DFT results

Calculations on a freestanding sheet of Zr3TiS4Se4 with SevenNet-l3i5 (machine-learned potential) (remark: doubtful: the cell and its end members may not have kept one structure) yield an energy of mixing from TiSSe and ZrSSe as such sheets of 16.12 meV/atom.